Q: What does optB88-vdW//rev-vdW-DF2 give for the reaction Ru(C2H5)Cp(CO)2* → Ru(CH3CH)Cp(CO)2* + H* on Ru(0001) precovered with 10.1 O per nm² (1.59 nm² cell) (remark: the same calculation in rev-vdW-DF2 missed its lab check on clean surfaces' barriers; the barrier may be too high, as the path starts above the reactants' lowest state)?
A: The activation energy (E_a) relative to the adsorbed reactant state is 1.32 eV, the transition-state energy relative to the gas-phase reactant is 0.15 eV and the ΔE_a,app (covered − clean), with gas-phase reference states is 2.45 eV.

Q: What does HSE06 ΔSCF on r2SCAN geometries give for an O atom (of a hydroxyl; neighbours Zn at 1.97 Å (which has 4 O), Ga at 2.21 Å (5 O), In at 2.25 Å (6 O); H at 0.968 Å; 0.97 Å from the defect) at interstitial H (charge +1; as a hydroxyl; nearest metals Zn at 2.5 Å, Ga at 2.7 Å, In at 2.8 Å, Zn at 2.9 Å and Zn at 3.0 Å) in low-density a-InGaZnO4 model with ρ = 5.53 g·cm⁻³ (remark: a learned potential made the glass; without the cell's charged background, about 0.2 eV higher per unit of positive charge)?
A: The O 1s chemical shift in binding energy, referenced to the average of all O sites in the defect-free film is 2.06 eV.

Task: estimate the ωB97X-D3(BJ) result for gaseous SiH2Br2⁺ (doublet, cation of: dibromosilane).
Answer: Hirshfeld charge q(Si) 0.47 e, Hirshfeld charge q(H) per atom 0.00 e, Hirshfeld charge q(Br) per atom 0.26 e, Hirshfeld spin density on Si 0.01, Hirshfeld spin population ρ_spin of each H 0.00 and Hirshfeld spin population ρ_spin of each Br 0.50

Q: What does r2SCAN with HSE06 band edges give for an I dopant on an As site in zinc-blende AlAs (remark: a further charge may be stable)?
A: The maximum stable charge state, q_max is 2 e and the lower end of the stable charge-state range is 0.00 e.